Simulation summary

The reaction MoCl5 → MoCl4* + Cl* (opening one of the surface's Si-O bonds) on non-crystalline SiO<sub>2</sub> with an areal fluorine density of 4.1 atoms nm⁻² (1.45 nm² cell) was studied in r²SCAN+rVV10 (remark: this method missed its lab check on barriers; one patch of a glass that a learned potential made; the slab has a lower form), where its E<sub>a</sub> from the adsorbed state equals 1.26 eV and its transition-state level, with the zero of energy at the separated reactants equals 0.58 eV.

Within RPBE//r²SCAN+rVV10, the etch step (*Si)SiCl3 + Cl2(g) → *SiCl + SiCl4(g) (Cl2 breaking the last Si-Si back bond) on Si(111) with one H on each top Si atom (1.15 nm² cell) (remark: r2SCAN+rVV10 missed its lab check on barriers; a lower path may exist) is found to have an intrinsic activation energy (relative to the adsorbed reactant) of 1.14 eV, a relative energy of the transition state, with the separated reactants as zero of 1.37 eV, an E<sub>TS</sub> − E<sub>products</sub>(ads) of 4.71 eV and a maximum energy climb along the path through desorption, from any state to a later one of 1.37 eV.